Computed values

α-quartz SiO2 in P3221, Ge on Si's site next to interstitial O, charge +2, spin 1, about C1 symmetry, nucleus: O with 2 Si at 1.57 to 1.65 Å, 3.32 Å from the atom with the most spin; r²SCAN on HSE06 geometries (remark: in a test radical the isotropic part was over 25% off the all-electron value); isotropic ¹⁷O hyperfine coupling a: -4.85 MHz; axial ¹⁷O hyperfine coupling b (A∥ = a + 2b): -1.87 MHz
monoclinic HfO<sub>2</sub> in P2<sub>1</sub>/c, tantalum interstitial, charge +2, spin 1/2, about C1 symmetry, nucleus: O with 4 Hf at 2.13 to 2.25 Å, 3.37 Å from the atom with the most spin; PBEsol on HSE06 geometries; isotropic ¹⁷O hyperfine coupling a: -9.58 MHz; axial ¹⁷O hyperfine coupling b (A∥ = a + 2b): -2.59 MHz; quadrupole coupling eQVzz/h of ¹⁷O: -0.88 MHz; net spin on the atom (in its Voronoi cell): 0.035 electrons
α-Al<sub>2</sub>O<sub>3</sub>, arsenic-for-aluminum substitution, charge -1, spin 1/2, about C3 symmetry, nucleus: O with 3 Al at 1.79 to 1.89 Å, 2.59 Å from the atom with the most spin, mean of 3 alike; PBEsol on HSE06 geometries; isotropic ¹⁷O hyperfine coupling a: -27.0 MHz; axial ¹⁷O hyperfine coupling b (A∥ = a + 2b): -6.08 MHz; quadrupole coupling eQVzz/h of ¹⁷O: 2.61 MHz; net spin on the atom (in its Voronoi cell): 0.045 electrons